Calculated properties

Within DFT-r2SCAN, Ga on Mg's site in MgO in Fm-3m (in its lowest form at each charge) (remark: not checked against measurements) is found to have an isotropic elastic dipole in charge state +1 with the Fermi level at the VBM (positive for lattice expansion) of -0.5 eV.
Within DFT-r2SCAN, Ti_{Ag} in Ag (elemental silver) (remark: the same calculation in PBEsol missed its lab check) is found to have a diagonal component of the isotropic elastic dipole tensor, P11 = P22 = P33 (positive for lattice expansion) of 0.3 eV.
Co_{i} in Si (silicon) (most stable configuration on the diffusion path) was studied in DFT-r2SCAN (remark: a rival form or path lies close; this method missed its lab check), where its principal value of the isotropic elastic dipole tensor, P, for q = 0 (positive = expansive) equals -0.5 eV.
Within DFT-PBEsol, P_{Ni} in Ni (nickel) (remark: the same calculation in RPBE missed its lab check) is found to have a diagonal component of the isotropic elastic dipole tensor, P11 = P22 = P33 (positive for lattice expansion) of -1.3 eV.
Be_{i} in cubic diamond (carbon) (most stable configuration on the diffusion path) was studied in DFT-HSE06 (remark: the same calculation in r2SCAN missed its lab check), where its isotropic elastic dipole in charge state +2 with the Fermi level at the VBM (positive for lattice expansion) equals 17.8 eV.
Ge_{Ti} in rock-salt titanium monocarbide in Fm-3m was studied in RPBE (remark: not checked against measurements), where its diagonal component of the isotropic elastic dipole tensor, P11 = P22 = P33 (positive for lattice expansion) equals 1.4 eV.
Ti on W's site in W in Im-3m was studied in RPBE (remark: the same calculation in PBEsol missed its lab check), where its diagonal component of the isotropic elastic dipole tensor, P11 = P22 = P33 (positive for lattice expansion) equals -0.8 eV.
Si on Al's site in zinc-blende AlAs in F-43m (in its lowest form at each charge) was studied in DFT-HSE06 (remark: not checked against measurements), where its isotropic elastic dipole in charge state +1 with the Fermi level at the VBM (positive for lattice expansion) equals -2.0 eV.
Within DFT-PBEsol, Pd_{Al} in Al (aluminum) (remark: this method missed its lab check) is found to have a diagonal component of the isotropic elastic dipole tensor, P11 = P22 = P33 (positive for lattice expansion) of -3.0 eV.
Within DFT-r2SCAN, Cu_{i} in zinc-blende SiGe (chemically ordered alloy, most stable configuration at every charge state) (remark: not checked against measurements) is found to have an isotropic elastic dipole in charge state +1 with the Fermi level at the VBM (positive for lattice expansion) of 3.9 eV.
Within DFT-PBEsol, Ge_{Pt} in Pt (platinum) (remark: this method missed its lab check) is found to have a diagonal component of the isotropic elastic dipole tensor, P11 = P22 = P33 (positive for lattice expansion) of -0.7 eV.
Within DFT-r2SCAN, Co on Ir's site in fcc Ir in Fm-3m (remark: the same calculation in PBEsol missed its lab check) is found to have a diagonal component of the isotropic elastic dipole tensor, P11 = P22 = P33 (positive for lattice expansion) of -5.5 eV.
Al_{Nb} in Nb (niobium metal) was studied in DFT-PBEsol (remark: this method missed its lab check), where its diagonal component of the isotropic elastic dipole tensor, P11 = P22 = P33 (positive for lattice expansion) equals -2.5 eV.
Within DFT-PBEsol, Al_{Zr} in cubic zirconium mononitride (remark: not checked against measurements) is found to have a diagonal component of the isotropic elastic dipole tensor, P11 = P22 = P33 (positive for lattice expansion) of -8.9 eV.
Within DFT-r2SCAN, Si_{B} in c-boron nitride (charge-state-specific ground-state geometry) (remark: not checked against measurements) is found to have an isotropic elastic dipole in charge state +1 with the Fermi level at the VBM (positive for lattice expansion) of 16.8 eV.
Within RPBE, Mg_{Au} in Au (gold) (remark: the same calculation in PBEsol missed its lab check) is found to have a diagonal component of the isotropic elastic dipole tensor, P11 = P22 = P33 (positive for lattice expansion) of -0.5 eV.
Zr_{Ni} in B2 nickel monoaluminide was studied in DFT-r2SCAN (remark: not checked against measurements), where its diagonal component of the isotropic elastic dipole tensor, P11 = P22 = P33 (positive for lattice expansion) equals 18.9 eV.